formula; symmetry; case; theory; remark; VBM depth below vacuum [eV]
KScSe2; R-3m; (11-20) surface, 3.9 Å film; r2SCAN+rVV10; -; 5.40
β-potassium borohydride(100); -; t_film = 9.3 Å; SG4; -; 6.33
Ga₃InPAs₃(010); P1; t_film = 4.0 Å; LDA; -; 5.51
Ba3Sc2Bi4; C2/m; (110) surface, 13.8 Å film; HSE06; -; 3.65
GaMgNO(100); Pca2₁; t_film = 14.0 Å; HISS; -; 6.08
In₃SeF₇; -; freestanding sheet; TASK; doubtful; 7.99
TaVO₄(010); P2₁/c; t_film = 4.7 Å; r²SCAN; -; 5.68
Zr₂N₂S(112̄0); P3̄m1; t_film = 7.2 Å; WC; -; 4.14
Lu2Si2O7; P21/c; (010) surface, 10.6 Å film; PBEsol+D3; -; 6.54
PdSr₂O₃(010); Immm; t_film = 8.0 Å; PBEsol; -; 3.32
LaH₂I; R3̄m; freestanding sheet, layer count 2; MGGAC; -; 6.75
In₂Sc₃Te₆(110); C2/m; t_film = 11.9 Å; r2SCAN+rVV10+SOC; -; 4.81
Bi₂S₂Se; -; As substitutional on Se (As_Se) in a sheet, substituted fraction x = 1/7; HSE06; -; 6.64
Pb₄O₂SBr₂(010); C2/m; t_film = 8.1 Å; mBEEF; -; 5.44
YbAuSb; -; (10-10) film, about 8 Å thick, with Cu for the outermost Au; HSE06; -; 4.41
HfCuNS(112̄0); R3̄m; t_film = 9.0 Å; HSE12; -; 5.97